rutile germanium dioxide, Ag dopant on a Ge site, charge -1, spin 1, about D2h symmetry, nucleus: O with 3 Ge at 1.86 to 1.90 Å, 4.38 Å from the atom with the most spin, mean of 2 alike; PBEsol on HSE06 geometries; ¹⁷O A_iso: -9.96 MHz; uniaxial hyperfine constant b of the oxygen-17 nucleus (A∥ = a + 2b): -1.62 MHz; ¹⁷O quadrupolar coupling constant CQ: 7.59 MHz; net spin within the atom's Voronoi cell: 0.019 electrons
H2 on CH2CHCH2-precovered Rh(211) (2.8 CH2CHCH2/nm²), surface cell area 1.07 nm²; optB88-vdW//rev-vdW-DF2 (remark: the same calculation in rev-vdW-DF2 missed its lab check on clean surfaces; an adsorbed state may be short-lived; it may split as it lands); chemisorption or physisorption energy (negative if bound): -0.26 eV; ΔΔE_ads vs. clean surface (positive = weaker binding): 0.26 eV
Ru2Si (space group Pnma), free-standing 0.8 nm thick (010) film, 4 atomic layers, 300 K, current along [100]; PBEsol + non-self-consistent spin-orbit coupling on rescaled r2SCAN geometries (remark: not checked against measurements); ballistic conductance normalised to width: 3.24 G₀/nm; conductance per unit cross-section in the ballistic limit: 0.315 ×10¹⁵ S/m²; ballistic conductance per area normalized to the bulk value: 0.641; conductivity normalised by its bulk value at the same constant τ: 0.453
zinc-blende boron nitride, C dopant on a B site paired with a C dopant on a B site, charge -1, spin 1/2, about C1 symmetry, nucleus: B with 4 N at 1.53 to 1.56 Å, 2.5 Å from the atom with the most spin; HSE06 (remark: this charge is never the stable one; in a test radical the isotropic part was over 25% off the all-electron value); principal ¹¹B hyperfine coupling constant of smallest magnitude: 14.6 MHz; boron-11 HFC principal value (second largest in magnitude): 15.0 MHz; largest-magnitude principal value of A(¹¹B): 20.0 MHz; core contribution to A_iso(¹¹B): -1.03 MHz
Si–O bond cleavage in SiF3-OPO(OH)2 (a cluster model of phosphosilicate glass) by H3PO4 in aqueous solution, 3 additional explicit water molecules, 1 M etchant, associative mechanism; ωB97M-V/SMD//B3LYP-D4 (remark: this method missed its lab check); electronic energy of the entrance-channel complex relative to the separated-reactant asymptote: -77.8 kJ mol⁻¹; electronic energy of the first saddle point (Si–O bond formation) measured from the separated reactants: -76.7 kJ mol⁻¹; electronic energy of INT (adduct) relative to infinitely separated reactants: -106.3 kJ mol⁻¹; relative electronic energy of TS2 (Si–O scission with 2 H transfers, separated reactants = 0): -71.8 kJ mol⁻¹; electronic energy ΔE of the product complex referenced to the free reactants: -101.5 kJ mol⁻¹
V_O + N near the interface of m-HfO2(001) on amorphous SiO2, within monoclinic HfO2, 5.9 Å away from interface no. 1; HISS (remark: one site in one model; a nearby site is lower; a lower state of another sort isn't counted; not checked against measurements); binding energy (positive if bound) relative to a free N atom (Fermi level at the VBM of monoclinic HfO2): 5.63 eV
fluorinated monoclinic ZrO2(001), with 7.5 bridging F per nm², etch step HBr(g) → Br (on 1 Zr) + H (on 1 O) (HBr splitting its H-Br bond, starting over Zr and O), 1.07 nm² cell; r2SCAN+rVV10 (remark: not checked against measurements); E_rxn (product minus isolated reactants): -1.33 eV
amorphous ternary oxide containing indium and zinc in a mole ratio of 1 to 1, O atom (bonded to 1 In and 2 Zn; 3.20 Å from the defect) at interstitial H (charge -1; as H on metal; nearest metals In at 1.8 Å, Zn at 2.6 Å, In at 3.1 Å, Zn at 3.1 Å and Zn at 3.1 Å); r²SCAN (remark: such values missed their lab check; a learned potential made the glass; usually not the lowest form at this charge); NQCC C_Q for ¹⁷O: 5.14 MHz; quadrupolar asymmetry: 0.57